Computed values

| Crystal | Symmetry | Case | observed | Method | Remark | Result |
|---|---|---|---|---|---|---|
| Bi₂CrNiO₆ | C2/c, no. 15 | - | - | PBE+U | - | a 9.675 Å; unit-cell edge length b 5.507 Å; c-axis lattice parameter 9.764 Å; conventional-cell β 109.0 ° |
| MoSSe | Cm, no. 8 | +0.5% biaxial strain in the (100) plane | - | PBE+D3(BJ) | - | theoretical minimum direct band gap 1.164 eV |
| Ni | Fm-3m | spins ferromagnetic | Ni (Fm-3m): saturation moment per atom = 0.616 μB (near 0 K) | r²SCAN | - | magnetization M 0.68 μ_B/atom |
| monoclinic Li₂MnO₃ | - | +1.6% uniaxial strain along [010] | - | CHGNet 0.3.0 (machine-learned potential) | - | energy relative to the unstrained structure 1.033 meV atom⁻¹; uniaxial tensile stress (negative in compression) 2.413 GPa |
| Cs₃CeBr₆ | Fm3̄m, no. 225 | at 1.5 GPa | - | MACE-MPA-0 (machine-learned potential) | - | cell volume per atom 45.2 Å³/atom |
| Ba₂TiSnO₆ | P4/mmm, no. 123 | -1% biaxial strain in the (100) plane | - | PET-OMat-S+D3(BJ) (machine-learned potential) | - | cell volume per atom 13.4 Å³/atom |
| PtAgCuAl | Pmmm, no. 47 | -1% uniaxial strain along [010] | - | optB88-vdW | - | cell volume per atom 15.0 Å³/atom |
| Cs2O6IBr | Cm | -3% biaxial strain in the (001) plane | - | GW (G0W0 from PBE) | - | theoretical minimum direct band gap 4.854 eV |
| SrPbBr4 | P4/nmm | - | - | r2SCAN+D3(BJ) | - | a 5.700 Å; c-axis lattice parameter 11.80 Å; calculated density 5.325 g/cm³; mean nearest-neighbour distance 2.989 Å; shortest bond length from Pb to its first coordination sphere 2.796 Å; maximum first-shell bond length around lead 2.964 Å |
| ordered Sn₁.₅Ge₀.₅Pb | Imm2, no. 44 | - | - | GGA-PBE | - | cell volume per atom 36.8 Å³/atom |
| RbO₃Br | R3m, no. 160 | - | - | HSE06@PBE | - | theoretical minimum direct band gap 5.671 eV |
| CoMo₃ | R3̄m, no. 166 | - | - | r²SCAN | not the ground state | magnetization M 0.00 μ_B/atom |
| TiPt₇Si₅Ge₃ | Pm, no. 6 | - | - | GGA-PBEsol | - | average DOS within approximately ±0.4 eV of the Fermi level 0.399 states/eV per atom |
| Mo₄S₄SeTe₃ | Cm, no. 8 | -1.6% biaxial strain in the (100) plane | - | GLLB-SC | doubtful | directionally averaged hole effective mass (harmonic mean) 1.083 mₑ |
| B2 NiAl | - | on the lattice of IrAl | unstrained NiAl (Pm-3m): bulk modulus = 166 GPa | GGA-PBE | - | incompressibility 88 GPa |
| Ta₂WMoC₄ | Amm2, no. 38 | -3% biaxial strain in the (010) plane | - | r²SCAN | - | a 2.883 Å; unit-cell edge length b 5.771 Å; c-axis lattice parameter 10.01 Å; calculated density 13.76 g/cm³; mean nearest-neighbour distance 2.172 Å; shortest bond length from C to its first coordination sphere 2.157 Å |
| Cd7S6Se | R3m | - | - | rSCAN | - | electron effective mass m* 0.13 mₑ |
| Ba₂CaWO₆ | I4/m, no. 87 | - | - | GGA-PBE | - | electron effective mass m* 0.84 mₑ |
| Bi₃SbS₃Te₃ | - | nanosheet, -1% biaxial strain in its plane | - | HSE06@PBE | doubtful | conduction band minimum below the vacuum level 4.56 eV |
| K₂TaNbO₆ | P4/mmm, no. 123 | +1.2% shear strain between [100] and [001] | - | GGA-PBEsol | without LO-TO splitting | ω_max(Γ) 819 1/cm |
| NiFeSe₂ | P4̄m2, no. 115 | - | - | rev-vdW-DF2 | not the ground state | magnetization M 0.36 μ_B/atom |
| ordered In₀.₅Al₀.₅N | P3m1, no. 156 | -1% biaxial strain in the (0001) plane | - | DFT-LDA | - | energy relative to the unstrained structure 2.617 meV atom⁻¹; avg. in-plane stress (+ = tension) -3.378 GPa |
| RuO2 | Fm-3m | - | - | GGA-PBEsol | - | energy relative to the Pa3̄ phase 127.5 meV atom⁻¹ |
| CoCrCl6 | - | sheet, +1% uniaxial strain along a shortest lattice vector | - | DFT-LDA | - | magnetization M 0.38 μ_B/atom |